Calculated properties

[r2SCAN meta-GGA] a-In–Ga–Zn–O with cation ratio In:Ga:Zn = 2:3:1, Ga atom (neighbours O at 1.86, 1.91, 1.94 and 2.26 Å; H at 1.68 Å; nearest metal Zn at 3.02 Å; 1.68 Å from the defect) at an O vacancy with one H 5.5 Å away (charge +1; as H on metal; the missing O was bonded to 1 In and 2 Ga; the metals nearest to the vacant site are Ga at 1.8 Å, Ga at 2.1 Å, In at 2.3 Å, Ga at 2.8 Å and Ga at 3.3 Å) (remark: such values missed their lab check; a learned potential made the glass): quadrupole coupling C_Q of ⁷¹Ga = -24.3 MHz, field-gradient asymmetry η = 0.52
[DD-PBE0 on HSE06 geometries] monoclinic hafnium oxide in P21/c, monoclinic, substitutional Sn on the Hf site adjacent to substitutional W on the Hf site, charge -2, spin 1, about C1 symmetry, nucleus: Hf with 7 O at 2.04 to 2.24 Å, 3.39 Å from the atom with the most spin: net spin on the atom (in its Voronoi cell) = 0.006 electrons
[scalar-relativistic CCSD(T)] an isolated pair of neutral Lu and Pb atoms, lowest electronic state found, relative to the separate atoms (remark: not checked against measurements): interaction energy (1 Å apart) = 330.2 eV, interaction energy (1.1 Å apart) = 212.3 eV
[r2SCAN meta-GGA] hexagonal vanadium nitride in P-6m2, hexagonal, interstitial Ti (remark: not checked against measurements; it pushes an atom of V off its site): solution energy (against bulk Ti) = 8.90 eV
[rev-vdW-DF2] Ni(PF3)4 adsorbed on the Al-terminated NiAl(100) surface (remark: some starts fell apart, so it may be short-lived): Ni-P bond length within the adsorbate = 2.10 Å, F-P bond length within the adsorbate = 1.58 Å
[harmonic transition-state theory on r²SCAN+rVV10//rev-vdW-DF2] reaction Si3H8* → SiH3SiH2* + SiH3* on Ni-terminated δ-Ni2Si(100) (axes b < a < c) precovered with 2.9 CH2CHCH2 per nm², simulation cell of 1.05 nm² in the surface plane (remark: the same calculation in rev-vdW-DF2 missed its lab check on clean surfaces' barriers; the layer rearranges into a higher form than its reference, and a lower one may exist; an adsorbate has partly split; it may split as it lands): log10 of the forward rate constant in s⁻¹ (200 °C) = 5.7, log10 of the forward rate constant in s⁻¹ (300 °C) = 7.0, log10 of the forward rate constant in s⁻¹ (400 °C) = 7.9
[PBEsol on HSE06 geometries] corundum (alumina), substitutional C on the Al site adjacent to substitutional Y on the Al site, charge 0, spin 1/2, about C1 symmetry, nucleus: C with 3 O at 1.38 to 1.39 Å, part of the defect and with the most spin: isotropic ¹³C hyperfine coupling a = 345 MHz, axial ¹³C hyperfine coupling b (A∥ = a + 2b) = 71.8 MHz, net spin on the atom (in its Voronoi cell) = 0.612 electrons
[r²SCAN+rVV10] otherwise chlorine-saturated 2×1 silicon (001) surface, band of the Si-Si stretch of SiH bonded to two Cl and Si (mixed with the motion of the slab's own bonds; symmetric Si-Cl stretch of Cl bonded to Si; one mode per cell) at the reacting site after the step SiHCl3(g) → SiHCl2* + Cl* (at the two atoms of one dimer (bare Si and bare Si)), lateral cell size 2.4 nm² (remark: the product may have lower forms): mean length of the stretching bonds = 2.364 Å, Cartesian force constant between the bond's two atoms (along the bond) = 8.1 eV/Å²
[rev-vdW-DF2//r²SCAN+rVV10] β-Si3N4(10-10) with 4.5 × 10¹⁴ NH2/cm² and 4.5 × 10¹⁴ NH/cm², etch step (*N)3SiF + HCl(g) → (*N)2SiClF + *NH (HCl breaking the Si-N back bond), periodic slab with a lateral area of 1.32 nm² (remark: not checked against measurements; a proton is already shared or passed in the adsorbed state): adsorption energy before reaction (negative if bound) = -1.30 eV
[r2SCAN meta-GGA] Ge on W's site in amorphous W39Si23N38, mean over sites (remark: not checked against measurements; a learned potential made the glass): substitution energy (against bulk Ge and bulk W) = 0.87 eV
[r²SCAN on r²SCAN+rVV10 geometries] GaN(10-10) (clean surface), O atom (bonded to O, and to N of the surface) of intact adsorbed O3, coverage = 1.01/nm2 (remark: at best metastable, as a reacted form is lower): Bader charge of O (ground state) = -0.28 e
[rev-vdW-DF2] SiH4 adsorbed on Si-terminated tetragonal MoSi2(112) precovered with 2.4 (CH3)3CN per nm², 1.65 nm² cell (remark: this method missed its lab check on clean surfaces): adsorption energy (negative if bound) = -0.27 eV
[r²SCAN on HSE06 geometries] Si2N2O in Cmc21, B on Si's site next to P on Si's site, charge +1, spin 1/2, about C1 symmetry, nucleus: O with 1 B at 1.43 Å and 1 Si at 1.62 Å, 2.47 Å from the atom with the most spin (remark: not fully relaxed): quadrupole coupling eQVzz/h of ¹⁷O = -6.33 MHz, net spin on the atom (in its Voronoi cell) = 0.062 electrons
[B3LYP-D4/C-PCM] INT2 for Ge–Si bond cleavage in GeH2F-SiH3 (SiGe cluster model) by aqueous OH⁻, 3 further explicit waters, etchant at 1 mol/L, associative path; at this point: with the bond broken and a new group on the center: Ge-Si distance (bond to the leaving group) = 4.377 Å, Ge-O distance (new bond) = 1.783 Å, angle between the new bond and the bond to the leaving group = 43 degrees
[r²SCAN on HSE06 geometries] monoclinic gallium oxide, substitutional Cl on the O site adjacent to substitutional Fe on the Ga site, charge +1, spin 5/2, on the O site with 3 Ga at a mean 1.91 Å and the Ga site with 6 O at a mean 2.00 Å, about C1 symmetry, nucleus: O with 2 Ga at 1.84 to 1.85 Å and 1 Fe at 1.93 Å, 1.93 Å from the atom with the most spin: quadrupole coupling eQVzz/h of ¹⁷O = 5.38 MHz, net spin on the atom (in its Voronoi cell) = 0.150 electrons
[harmonic transition-state theory on rev-vdW-DF2] OH(ads) → H(ads) + O(ads) on Rh(111) with 9.9 O atoms per nm² preadsorbed, simulation cell of 1.01 nm² in the surface plane (remark: this method missed its lab check on clean surfaces' barriers; the layer rearranges into a higher form than its reference, and a lower one may exist; the search may have missed a lower arrangement of the layer): log10 of the backward rate constant in s⁻¹ (300 °C, per site at unit coverages) = 6.7
[PBEsol + non-self-consistent spin-orbit coupling on rescaled r²SCAN geometries] tetragonal Al3Hf in I4/mmm, tetragonal, suspended (001)-oriented film, 1.11 nm in thickness,, D022-ordered, 5-monolayer slab, Al termination at both surfaces, T = 300 K, current parallel to [110] (remark: not checked against measurements): ballistic conductance per width (Fermi level shifted by -0.2 eV) = 6.12 G₀/nm, ballistic conductance per width (Fermi level shifted by -0.1 eV) = 6.20 G₀/nm, ballistic conductance per width (Fermi level shifted by +0.1 eV) = 6.54 G₀/nm, ballistic conductance per width (Fermi level shifted by +0.2 eV) = 5.47 G₀/nm
[r2SCAN meta-GGA] fcc Au Σ9 (221)/[1-10] symmetric tilt GB with Tl substituted for Au, uniaxial tensile strain along the GB normal at 0 K with fixed transverse dimensions, one thallium atom per 0.51 nm² of GB, bicrystal of 76 sites, 5.8 Å wide at its narrowest, 13 Å between GBs, strain measured from the undoped bicrystal's length (remark: not fully relaxed): radius of the largest void, to the nearest nucleus (at 18% strain) = 3.6 Å, largest lateral slip between neighbouring atoms (at 18% strain) = 3.2 Å
[transition-state theory on RPBE//r²SCAN+rVV10] α-cristobalite SiO2(101) with 4.9 single silanols per nm², reaction O-Ta(OEt)4* + H2O → O-Ta(OH)(OEt)3* + EtOH (co-reactant's ligand exchange; following O-H* + Ta(OEt)5 → O-Ta(OEt)4* + EtOH; the grafted Ta is bonded to one O and one OH of the surface), 1.63 nm² cell (remark: r2SCAN+rVV10 missed its lab check on barriers; the products lie above the transition state): log10 of the rate of crossing the barrier in s⁻¹ (from the gas at 1 Torr, per free site, 400 °C) = 2.6, log10 of the rate constant of crossing the barrier in s⁻¹ (from the adsorbed state, 100 °C) = 10.9, log10 of the rate constant of crossing the barrier in s⁻¹ (from the adsorbed state, 200 °C) = 11.2, log10 of the rate constant of crossing the barrier in s⁻¹ (from the adsorbed state, 300 °C) = 11.4, log10 of the rate constant of crossing the barrier in s⁻¹ (from the adsorbed state, 400 °C) = 11.5
[r²SCAN on PBEsol geometries] orthorhombic nickel monosilicide in Pnma, orthorhombic, random distribution of Ir on the Ni sublattice, defect-to-lattice-site ratio 3.1:100, corresponding to 6% of the nickel positions: rough share of the projected density of states at the Fermi level (on Ni) = 77 %, rough share of the projected density of states at the Fermi level (on Si) = 19 %, rough share of the projected density of states at the Fermi level (on Ir) = 5 %
[LAK on r²SCAN geometries] amorphous In-Zn oxide (In:Zn = 5:1), O atom (bonded to 3 In; to 3 In and 1 Zn without the defect; 3.12 Å from the defect) at an O vacancy (charge +2; the missing O was bonded to 3 In; nearest metals In at 2.2 Å, In at 2.4 Å, In at 2.7 Å, Zn at 2.9 Å and In at 3.4 Å) (remark: such values missed their lab check; a learned potential made the glass; the sign means little, as η is near 1): quadrupole coupling C_Q of ¹⁷O = -3.83 MHz
[r²SCAN+rVV10//rev-vdW-DF2] CH3OH(ads) → CH2OH(ads) + H(ads) on Mo(321) at a PhEt precoverage of 1.2 nm⁻², 1.67 nm² cell, PhEt: ethylbenzene (remark: the same calculation in rev-vdW-DF2 missed its lab check on clean surfaces' barriers; the clean surface's cell may differ in width): energy of the transition state less that on the clean surface, both relative to the gas = 0.13 eV
[r2SCAN meta-GGA] orthorhombic zirconium disilicide in Cmcm, orthorhombic, vacancy-mediated migration of Sc, on Zr's site, paired with a Zr vacancy, axes c < a < b: Bader charge of Sc (in the lowest state) = 1.47 e, magnetic moment of Sc (in the lowest state) = 0 μB, relaxation volume (in the lowest state) = -8.0 Å³, shortest Sc-Si distance (in the lowest state) = 2.72 Å
[DD-r²SCAN] C in Fd-3m, Re on C's site, net spin 1 μB at charge 0 and 0 μB at charge -1: transition level above valence band (0/-1) = 3.37 eV, transition level below conduction band (0/-1) = 2.22 eV
[DLPNO-CCSD(T)/CBS//B3LYP-D4 plus ωB97M-V/SMD solvation] aqueous reaction H3PO4 + In(OH)2(NHInF(OH)(H2O))(H2O) → P(O)(OH)2(OInF(OH)(H2O)) + In(OH)2(NH2)(H2O), 1 mol dm⁻³ in pure water, undissociated forms, no explicit solvent (remark: checked against only a few measurements): Gibbs energy of reaction at 25 °C = -37.4 kJ/mol
[r2SCAN meta-GGA] a-In–Ga–Zn–O with cation ratio In:Ga:Zn = 5:1:3, O atom (bonded to 1 In, 1 Ga and 2 Zn; 2.71 Å from the defect) at an O vacancy holding two H (charge 0; as two H on metals; the missing O was bonded to 2 In, 1 Ga and 1 Zn; nearest metals Zn at 2.1 Å, Ga at 2.1 Å, In at 2.2 Å, In at 2.3 Å and In at 3.4 Å) (remark: such values missed their lab check; a learned potential made the glass): quadrupole coupling C_Q of ¹⁷O = -2.53 MHz, field-gradient asymmetry η = 0.51
[DD-RSH-CAM] rhombohedral antimony telluride, substitutional B on the Te site, at the 6c position, 3 × Sb at ⟨d⟩ = 3.00 Å: distance from the B atom to its nearest neighbour, Sb (charge -1) = 2.30 Å, displacement of the B atom from the lattice site (charge -1) = 2.11 Å
[PBEsol on rescaled r²SCAN geometries] hexagonal titanium in P63/mmc, hexagonal, suspended (10-11)-oriented film, 1.78 nm in thickness,, 16-atomic-layer slab, Ti-terminated on both sides with an unrelaxed first interlayer spacing of 0.37 Å (remark: functionals differ widely on its moments): density of states at the Fermi level = 1.33 states/(eV atom)
[HSE06 on r²SCAN geometries] a-In–Ga–Zn–O with cation ratio In:Ga:Zn = 1:2:1, O atom (bonded to 1 In and 2 Ga; to 2 In and 2 Ga without the defect; 3.08 Å from the defect) at an O vacancy holding one H (charge -1; as H on metal; the missing O was bonded to 1 In and 2 Zn; nearest metals Zn at 1.7 Å, Zn at 1.9 Å, In at 2.3 Å, Ga at 3.3 Å and Ga at 3.7 Å) (remark: such values missed their lab check; a learned potential made the glass; metals trap two of the electrons, and in HSE06 such forms are almost never as stable as charge +1): quadrupole coupling C_Q of ¹⁷O = 3.93 MHz
[HSE06 on r²SCAN geometries] a-In–Ga–Zn–O with cation ratio In:Ga:Zn = 1:4:1, O atom (bonded to 1 In, 1 Ga and 1 Zn; 2.71 Å from the defect) at an O vacancy holding one H (charge -1; as H on metal; the missing O was bonded to 2 Ga and 1 Zn; nearest metals Ga at 1.5 Å, Ga at 1.5 Å, Zn at 2.1 Å, Zn at 3.5 Å and Zn at 3.6 Å) (remark: such values missed their lab check; a learned potential made the glass; metals trap two of the electrons, and in HSE06 such forms are almost never as stable as charge +1): quadrupole coupling C_Q of ¹⁷O = -5.33 MHz
[RPBE ΔSCF on r²SCAN+rVV10 geometries] W(110) (clean surface), C atom (in C10H10Hf; bonded to H, 2 C and Hf, and to W of the surface) of reacted HfCp2Me2 (split into C10H10Hf (on W) and 2 × CH3 (on W)), coverage = 0.88/nm2 (remark: not checked against measurements; other products may be lower): core-level C 1s binding-energy shift (relative to C bonded to H, 2 C and Hf in gaseous HfCp2Me2, after adding the adsorbate-free surface's work function) = -0.74 eV
[r2SCAN meta-GGA] a-InGaO (In:Ga = 1:2), O atom (bonded to 1 In and 2 Ga; 3.38 Å from the defect) at an O vacancy (charge 0; the missing O was bonded to 1 In and 2 Ga; nearest metals In at 1.6 Å, Ga at 1.7 Å, Ga at 2.4 Å, Ga at 3.2 Å and Ga at 3.7 Å) (remark: not checked against measurements; a learned potential made the glass; with the core hole its sign may differ): initial-state O 1s binding-energy shift (relative to its element's mean in the defect-free film) = 0.07 eV, initial-state O 1s binding-energy shift (relative to the same atom without the defect) = 0.39 eV